Calculations on a substitutional vanadium impurity at the Hf site in monoclinic HfO₂ (charge -2, spin 3/2, about C1 symmetry, nucleus: O with 3 Hf at 2.07 to 2.12 Å, 2.67 Å from the atom with the most spin) with PBEsol on HSE06 geometries yield an isotropic ¹⁷O hyperfine coupling a of -7.67 MHz, an axial ¹⁷O hyperfine coupling b (A∥ = a + 2b) of -1.03 MHz, a quadrupole coupling eQVzz/h of ¹⁷O of 1.65 MHz and a net spin on the atom (in its Voronoi cell) of 0.035 electrons. With HSE06, we obtain for an Al vacancy neighboring a substitutional Ga impurity at the Al site in alpha-Al₂O₃ (charge 0, spin 3/2, about C1 symmetry, nucleus: O with 4 Al at 1.86 to 2.07 Å, 5.56 Å from the atom with the most spin) (remark: a state with opposed spins is lower; the ground state is unsure) an isotropic ¹⁷O hyperfine coupling a of -11.9 MHz, an axial ¹⁷O hyperfine coupling b (A∥ = a + 2b) of -8.63 MHz, a quadrupole coupling eQVzz/h of ¹⁷O of 3.50 MHz, a field-gradient asymmetry η of 0.75, a net spin on the atom (in its Voronoi cell) of 0.148 electrons and a net s spin on the atom (in its PAW sphere) of 0.006 electrons.